Simulation summary

Mo [Im-3m], randomly placed Pd atoms on Mo sites, 3.0 per 100 lattice sites; r²SCAN on PBEsol geometries; N(EF) 0.58 states/(eV atom)